Sb4S3Te3 [C2/m, monoclinic], (010) surface plane, 8.2 Å film
functional: DFT-PBE
IP: 5.15 eV

CaI2 [Pnnm, orthorhombic], (001) surface plane, 9.1 Å film
functional: DFT-PBEsol
IP: 6.23 eV

K2ClBr [R-3m], (11-20) surface, 6.8 Å film
functional: DFT-PBE
IP: 5.46 eV

NaAgH2F4 [C2/m, monoclinic], (010) surface plane, 8.8 Å film
functional: SCAN
IP: 5.96 eV

ZrPtS2Se2, substitutional I on the S site (next to 1 Pt and 2 Zr) in a sheet, 8.33% I
functional: HSEsol
remark: doubtful
IP: 6.09 eV

Ge2BiSbTe5 [Cm, monoclinic], (010) surface plane, 6.1 Å film
functional: DFT (r2SCAN)
IP: 4.72 eV

orthorhombic BaI2, (001) surface plane, 5.3 Å film
functional: DFT (r2SCAN)
IP: 7.10 eV

GeSc2Se2Te2 [Imm2, orthorhombic], (010) surface plane, 8.6 Å film
functional: DFT (LDA)
IP: 4.96 eV

ZnSnO3 [C2/m, monoclinic], (100) surface plane, 10.4 Å film
functional: HSE06@PBE
IP: 8.19 eV

Sc2InN3 [I4/mmm, tetragonal], (110) surface plane, 6.8 Å film
functional: DFT-PBEsol
IP: 4.13 eV

In2TeS, atomically thin sheet
functional: DFT (r2SCAN)
remark: doubtful
IP: 5.93 eV

wurtzite GaSb [P6_3mc, hexagonal], (10-10) surface plane, 3.7 Å film
functional: DFT-PBEsol
IP: 4.95 eV
observed: GaSb (F-43m): ionisation energy = 4.76 eV

SnSi [Pmma, orthorhombic], (100) surface plane, 6.3 Å film, hydrogen-capped
functional: PBE+D3(BJ)
IP: 4.71 eV

GeO2, (101) film, about 7 Å thick, with Se for the outermost O
functional: DFT-PBEsol
IP: 5.29 eV

LiZnN [F-43m, cubic], (110) surface plane, 5.2 Å film
functional: RPBE+D3
IP: 3.93 eV

shcherbinaite (V2O5), (010) surface plane, 11.6 Å film
functional: DFT (r2SCAN)
IP: 6.90 eV